PBE0-D3(BJ)//ωB97X-D3(BJ) run on gas-phase ligand-exchange reaction MoO₂(CH₃)Br + Al(CH₃)₃ → MoO₂(CH₃)₂ + Al(CH₃)₂Br (remark: not checked against measurements) finished: enthalpy of reaction at 298 K = -27.7 kJ/mol
ωB97M-V//ωB97X-D3(BJ) run on the gas-phase protolysis Ga(NH2)F2 + NH3 → Ga(NH2)2F + HF finished: enthalpy of reaction at 298 K = 42.6 kJ/mol, ΔG_r at 1 bar and 100 °C = 39.7 kJ/mol, ΔG_r at 1 bar and 200 °C = 38.7 kJ/mol, ΔG_r at 1 bar and 300 °C = 37.5 kJ/mol, ΔG_r at 1 bar and 400 °C = 36.1 kJ/mol
PW6B95-D3(BJ)//ωB97X-D3(BJ) run on gas-phase reaction Hf(MeCp)2(CH3)2 + Si(O)(OSiH3)2 → Hf(OSi(OSiH3)2(cyclo[C(CH3)CHCHCHCH]))(MeCp)(CH3)2, second reactant: a molecular model of a silanone, which is an Si=O; surface modeled: silica (remark: not checked against measurements) finished: enthalpy of reaction at 298 K = -212.1 kJ/mol
CCSD(T)//ωB97X-D3(BJ) run on the gas-phase protolysis MoF6 + CH3C(O)OH → Mo(CH3C(O)O)F5 + HF (remark: the same calculation in ωB97M-V missed its lab check on transition metals' reaction enthalpies) finished: enthalpy of reaction at 298 K = 16.3 kJ/mol
ωB97M-V//ωB97X-D3(BJ) run on the gas-phase silylation WOCl4 + Si2Cl6 → WO(SiCl3)Cl3 + SiCl4 (remark: not checked against measurements) finished: enthalpy of reaction at 298 K = -30.4 kJ/mol, ΔG_r at 1 bar and 100 °C = -30.2 kJ/mol, ΔG_r at 1 bar and 200 °C = -30.5 kJ/mol, ΔG_r at 1 bar and 300 °C = -30.9 kJ/mol, ΔG_r at 1 bar and 400 °C = -31.4 kJ/mol
ωB97M-V//ωB97X-D3(BJ) run on gas-phase oxidative addition of Si₂H₆ to CoCl₂ to form Co(SiH₃)₂Cl₂ (remark: this method missed its lab check on transition metals' reaction enthalpies; a species has a lower, rearranged form; the bond is only partly broken in the product; a species is a high-lying doublet, not what would really form) finished: enthalpy of reaction at 298 K = 58.3 kJ/mol, ΔG_r at 1 bar and 100 °C = 115.9 kJ/mol, ΔG_r at 1 bar and 200 °C = 131.4 kJ/mol, ΔG_r at 1 bar and 300 °C = 146.7 kJ/mol, ΔG_r at 1 bar and 400 °C = 161.8 kJ/mol
ωB97M-V//ωB97X-D3(BJ) run on addition reaction Mo((CH₃)₃CN)2(N(CH₃)₂)2 + N₂H₄ → Mo((CH₃)₃CNH)((CH₃)₃CN)(N(CH₃)₂)2(NH₂NH) in the gas phase (remark: not checked against measurements) finished: enthalpy of reaction at 298 K = 17.3 kJ/mol, ΔG_r at 1 bar and 100 °C = 93.6 kJ/mol, ΔG_r at 1 bar and 200 °C = 112.9 kJ/mol, ΔG_r at 1 bar and 300 °C = 131.7 kJ/mol, ΔG_r at 1 bar and 400 °C = 150.1 kJ/mol
r2SCAN-D4//ωB97X-D3(BJ) run on gas-phase reaction HfCl₄ + HBr → HfBrCl₃ + HCl (remark: the same calculation in ωB97M-V missed its lab check on transition metals' reaction enthalpies) finished: enthalpy of reaction at 298 K = 2.6 kJ/mol
PBE0-D3(BJ)//ωB97X-D3(BJ) run on gas-phase abstraction Si(CH3)3(N(CH3)2) + F → Si(CH2)(CH3)2(N(CH3)2) + HF finished: enthalpy of reaction at 298 K = -138.8 kJ/mol
r2SCAN-D4//ωB97X-D3(BJ) run on the gas-phase ligand exchange WCl5 + Ga(CH3)3 → W(CH3)Cl4 + Ga(CH3)2Cl (remark: not checked against measurements; strong spin-orbit coupling is left out) finished: enthalpy of reaction at 298 K = -56.2 kJ/mol
PBE0-D3(BJ)//ωB97X-D3(BJ) run on insertion reaction HfF₄ + SiHCl → Hf(SiHClF)F₃ in the gas phase (remark: the same calculation in ωB97M-V missed its lab check on transition metals' reaction enthalpies; an atom bridges the metal and another atom in the product) finished: enthalpy of reaction at 298 K = -109.1 kJ/mol
PBE0-D3(BJ)//ωB97X-D3(BJ) run on the gas-phase ligand exchange Ir(acac)(cod) + SiH3N(CH3)2 → Ir(N(CH3)2)(cod) + SiH3OC(CH3)(CHC(CH3)(O)), acac: acetylacetonate, cod: 1,5-cyclooctadiene (remark: not checked against measurements) finished: enthalpy of reaction at 298 K = 165.4 kJ/mol
ωB97M-V//ωB97X-D3(BJ) run on gas-phase silylation reaction TaBr₅ + Si₂Cl₆ → Ta(SiCl₃)Br₄ + SiBrCl₃ (remark: not checked against measurements; an atom bridges the metal and another atom in the product) finished: enthalpy of reaction at 298 K = 21.4 kJ/mol, ΔG_r at 1 bar and 100 °C = 19.0 kJ/mol, ΔG_r at 1 bar and 200 °C = 17.9 kJ/mol, ΔG_r at 1 bar and 300 °C = 16.7 kJ/mol, ΔG_r at 1 bar and 400 °C = 15.5 kJ/mol
PW6B95-D3(BJ)//ωB97X-D3(BJ) run on ligand-exchange reaction Si(CH₃)₃[N(CH₃)₂] + GeH₄ → SiH(CH₃)₃ + GeH₃N(CH₃)₂ in the gas phase (remark: not checked against measurements) finished: enthalpy of reaction at 298 K = 57.2 kJ/mol
CCSD(T)//ωB97X-D3(BJ) run on gas-phase reaction WCl₆ + PH₃ → W(PH₂)Cl₅ + HCl (remark: the same calculation in ωB97M-V missed its lab check on transition metals' reaction enthalpies) finished: enthalpy of reaction at 298 K = 38.3 kJ/mol
PBE0-D3(BJ)//ωB97X-D3(BJ) run on the gas-phase reaction Mo((CH3)3CN)2(N(CH3)2)2 + SiH3OH → Mo((CH3)3CNH)((CH3)3CN)(N(CH3)2)2(OSiH3), second reactant: a molecular model of a lone silanol, in its smallest model; surface modeled: silica (remark: not checked against measurements) finished: enthalpy of reaction at 298 K = -47.1 kJ/mol
ωB97M-V//ωB97X-D3(BJ) run on the gas-phase ligand exchange ScH2Br + BH3 → ScH3 + BH2Br (remark: not checked against measurements) finished: enthalpy of reaction at 298 K = 139.7 kJ/mol, ΔG_r at 1 bar and 100 °C = 140.0 kJ/mol, ΔG_r at 1 bar and 200 °C = 140.1 kJ/mol, ΔG_r at 1 bar and 300 °C = 140.2 kJ/mol, ΔG_r at 1 bar and 400 °C = 140.2 kJ/mol
PBE0-D3(BJ)//ωB97X-D3(BJ) run on insertion reaction InF₃ + GeH₂ → In(GeH₂F)F₂ in the gas phase finished: enthalpy of reaction at 298 K = -253.9 kJ/mol
PW6B95-D3(BJ)//ωB97X-D3(BJ) run on gas-phase protolysis NiCp(NO) + HCl → NiCl(NO) + CpH (remark: the same calculation in ωB97M-V missed its lab check on transition metals' reaction enthalpies; spin-contaminated) finished: enthalpy of reaction at 298 K = 43.9 kJ/mol
CCSD(T)//ωB97X-D3(BJ) run on gas-phase reaction In(CH₃)₃ + CH₃CH₂OH → In(CH₃CH₂O)(CH₃)₂ + CH₄ finished: enthalpy of reaction at 298 K = -75.5 kJ/mol
r2SCAN-D4//ωB97X-D3(BJ) run on gas-phase reaction InF₃ + H₂O₂ → In(OOH)F₂ + HF finished: enthalpy of reaction at 298 K = 19.7 kJ/mol
ωB97M-V//ωB97X-D3(BJ) run on gas-phase protolysis YCp3 + CH3OH → Y(CH3O)Cp2 + CpH (remark: this method missed its lab check on transition metals' reaction enthalpies) finished: enthalpy of reaction at 298 K = 17.3 kJ/mol, ΔG_r at 1 bar and 100 °C = -4.4 kJ/mol, ΔG_r at 1 bar and 200 °C = -9.2 kJ/mol, ΔG_r at 1 bar and 300 °C = -13.8 kJ/mol, ΔG_r at 1 bar and 400 °C = -18.2 kJ/mol
r2SCAN-D4//ωB97X-D3(BJ) run on gas-phase reaction TiH₃F + H₂ → TiH₄ + HF (remark: the same calculation in ωB97M-V missed its lab check on transition metals' reaction enthalpies) finished: enthalpy of reaction at 298 K = 250.5 kJ/mol
PBE0-D3(BJ)//ωB97X-D3(BJ) (ωB97X-V for some structures) run on gas-phase protolysis MoHCp(CO)3 + HCOOH → MoH(HCOO)(CO)3 + CpH (remark: the same calculation in ωB97M-V missed its lab check on transition metals' reaction enthalpies) finished: enthalpy of reaction at 298 K = 130.8 kJ/mol